Formula & Case & Method & Remark & Result \\
\hline
SiO₂/strained-Si₀.₇₅Ge₀.₂₅(001) (in-plane lattice constant of Si) & Si atom (bonded to 3 Si at 2.27 to 2.38 Å and 1 Ge at 2.62 Å; 1.1 Å from the defect's centre; 2.5 Å into the Si0.75Ge0.25 from the interface) at a regular Si-Si bond (charge 0; 1.4 Å into the Si0.75Ge0.25 from the interface) in a stack & r²SCAN ΔSCF on HSE06 geometries & atoms' shifts narrowly missed their lab check; one small model of the interface; the alloy is an ordered stand-in; atoms move off their sites; the frozen core made Si's shifts 12% too large in test molecules & core-level Si 2p binding-energy shift (relative to the same atom without the defect) -0.90 eV \\
the gas-phase abstraction WH2Cp2 + CH3 → WHCp2 + CH4 & - & ωB97M-V//ωB97X-D3(BJ) & - & Eckart tunneling factor at the highest transition state (100 °C) 1.1; Eckart tunneling factor at the highest transition state (200 °C) 1; Eckart tunneling factor at the highest transition state (300 °C) 1; Eckart tunneling factor at the highest transition state (400 °C) 1 \\